Calculated properties

r2SCAN+rVV10 predicts that Li₄CrO₅ (P1̄) has a volume of 8.2 Å³ per atom.